First-principles data

Compound; Space group; System; Theory; Remark; Result
Pt5Ni7; C2/m; Cu substitutional on Ni (CuNi) (site 2 of 3), 1 in 21; HSE06; -; "density of states N(E) averaged over approximately EF ± 0.4 eV 0.297 states/eV per atom; spin polarization ratio near the Fermi energy -23.25 %; net magnetic moment of the simulation cell (spin only) 24.6 Bohr magnetons; maximum local spin moment 1.219 Bohr magnetons"
ordered GaTe0.5Se0.5; Pnma; free-standing 2D crystal, 1 layer; HISS+SOC; -; conduction-band effective mass 0.20 m0
InSnSe3; P-1; (001) surface, 7.2 Å film; r2SCAN; -; theoretical energy gap 1.68 eV
La6NiSn2 (1 1 1); Fm-3m; 11.7 Å film; r2SCAN; -; "average nearest-neighbor distance 2.868 angstrom; height difference between the highest and lowest nuclei in the film 8.922 angstrom; shortest interatomic distance d_min 2.631 angstrom"
BeCdZnTe3 (11-20); P3m1; 6.4 Å film; WC; -; theoretical Eg (direct) 1.850 eV
TaAu; -; (101)-cut slab, about 12 Å thick ({111} on the underlying cubic axes), with V for the outermost Ta; HISS; -; theoretical energy gap 0.00 eV
SrLa5Ag6 (1 0 0); Cmmm; 8.0 Å film; r²SCAN+SOC; -; theoretical energy gap 0.00 eV
Pt2Ni (0 0 1); I4/mmm; 11.0 Å film; r2SCAN; -; "density of states N(E) averaged over approximately EF ± 0.2 eV 0.903 states/eV per atom; spin polarization ratio near the Fermi energy -57.41 %; maximum local spin moment 1.115 Bohr magnetons; orbital moment of the most magnetic element 0.029 Bohr magnetons"
CaLa2CoBi; P4/mmm; neutral Bi interstitial, 30-atom cell; r2SCAN; -; displacement d_max of the most displaced host atom 0.526 angstrom
ordered Cd0.5Zn0.5Te; C2; In substitutional on Cd (InCd) (site 2 of 3), 1 in 9; r2SCAN; doubtful; substitution energy 1.15 eV
YZr2N3 (0 0 1); I4/mmm; 20.9 Å film; LDA; -; density of states N(E) averaged over approximately EF ± 0.2 eV 0.237 states/eV per atom
Ti2VGe6; C222; -; HSE06; doubtful: it includes the strain energy of another functional's geometry; formation energy from the elements -0.34 eV/atom
Hf4Mn; I4/m; Zr substitutional on Hf (ZrHf), 1 in 20; r²SCAN+SOC; doubtful: it includes the strain energy of another functional's geometry; substitution energy 0.05 eV
CoNi2CuAl4; R-3m; neutral vacant Cu site (VCu), 32-atom cell, from the pure elements; PBEsol; -; formation enthalpy 0.21 eV
Ti10Sn7; P-31m; Mo substitutional on Ti (MoTi) (14-fold site), 1 in 20; PET-OMAD-S (machine-learned potential); -; substitution energy 0.82 eV
Cs3IrH6 (1 1 0); Fm-3m; 6.3 Å film; r²SCAN+D3(BJ)+SOC; -; ionization potential 2.46 eV